Compound, System, Method, Remark, "Base-10 logarithm of the per-site net rate in s⁻¹ at 150 °C, assuming no competing reactions", "Base-10 logarithm of the per-site net rate in s⁻¹ at 250 °C, assuming no competing reactions", "Base-10 logarithm of the per-site net rate in s⁻¹ at 350 °C, assuming no competing reactions", "Base-10 logarithm of the per-site net rate in s⁻¹ at 450 °C, assuming no competing reactions"
amorphous HfO₂ surface with an OH density of 6.7 nm⁻², "reaction C5H13O3Si* + H2O → C5H14O3Si + OH* at a full inhibitor layer of trimethoxy(propyl)silane (bound by Si(nPr)(OMe)3 + H* → SiC5H13O2* + CH4O; 2.5 per nm²), 10 Pa gas pressure, 1.19 nm² cell", transition-state theory on optB88-vdW//r²SCAN+rVV10, r2SCAN+rVV10 missed its lab check on layers' densities and losses; one patch of a glass that a learned potential made; the loss may only thin the layer, -2.6, -1.5, -1.2, -1.0